Calculated properties

tetragonal YFeCoB2 in I-4m2, No. 119; r²SCAN; stiffness matrix element C11: 360 GPa; stiffness matrix element C12: 74.0 GPa; stiffness matrix element C13: 69.0 GPa; stiffness matrix element C33: 223 GPa; stiffness matrix element C44: 73.0 GPa; stiffness matrix element C66: 145 GPa
monoclinic PdGaSn3 in C2/m, No. 12; r²SCAN; N(E_F) with SOC: 0.31 per eV per atom
Mg9InGa2 in P4/mmm; r²SCAN; real permittivity ε′ at 633 nm: -29; imaginary part of the dielectric function at 633 nm: 18
tetragonal Sr2Ni4BiSb3 in P-4m2, No. 115; r²SCAN; strontium 4d density of states at the Fermi energy per eV per strontium atom: 0.36; nickel 3d density of states at the Fermi energy per eV per nickel atom: 0.67; bismuth 6s density of states at the Fermi energy per eV per bismuth atom: 0.058; bismuth 6p density of states at the Fermi energy per eV per bismuth atom: 0.30; antimony 5s density of states at the Fermi energy per eV per antimony atom: 0.037; antimony 5p density of states at the Fermi energy per eV per antimony atom: 0.43
trigonal Y2Pd4InSn in P-3m1, No. 164; r²SCAN; reflectance at 450 nm: 34 %; reflectance at 550 nm: 33 %; reflectance at 633 nm: 61 %; reflectance at 650 nm: 64 %
C17H14ClN3O4 in C2/c; r2SCAN+rVV10; electron band mass: 6.20 mₑ
TlGeBrF2 in P21/m; r2SCAN+rVV10; density-of-states mass of conduction electrons: 1.4 mₑ; conduction band effective density of states N_c at 300 K: 4.3e+19 per cm³; gap to the next-higher conduction band: 0.31 eV; hole effective mass: 0.87 mₑ; valence band DOS mass: 0.97 mₑ; valence band effective density of states N_v at 300 K: 2.4e+19 per cm³
Ru3RhGa4 in Pmmm; r²SCAN; V/N: 13.5 Å3/atom
CaV5O7 in P21/c; r2SCAN+U; stiffness matrix element C46: 3.2 GPa
cubic HfTaRu2 in Fm-3m, No. 225, Ru-99 Mossbauer data; r²SCAN; chemical isomer shift of Ru relative to ruthenium metal: -0.07 mm/s; Ru quadrupole coupling constant: 0.00 mm/s
monoclinic MgSn2Br6 in C2/m, No. 12; r2SCAN+rVV10 shifted to the HSE06 gap; long-wavelength refractive index: 2.23; electronic contribution to the dielectric constant: 4.96; index of refraction at 589 nm: 2.34; double refraction at long wavelengths: 0.085; optical birefringence at 589 nm: 0.104; Abbe number V_d: 14
rhombohedral Bi2CuUS6 in R3, No. 146; r2SCAN+rVV10; m_h* (ab plane): 2.6 mₑ; hole effective mass along c: 4.9 mₑ